| Crystal | Case | Functional | Remark | Mean QTAIM charge of the cations in cation plane 7 [e] | Mean QTAIM charge of the cations in cation plane 8 [e] |
|---|---|---|---|---|---|
| shorted Zn0.67Mg0.33O thin-film capacitor (wurtzite structure, (0001) orientation) with TiB2(0001) electrodes terminated by boron | 8 cation monolayers, ordered supercell with zigzag chains of the less abundant cation, AlB2-type TiB2 strained to match the film in-plane, atomically abrupt single-domain model, layers indexed from the P-tail interface | r2SCAN+rVV10 | not checked against measurements; the electrode is strained by up to 7.3%; an electrode reconstructed | 1.41 | 1.35 |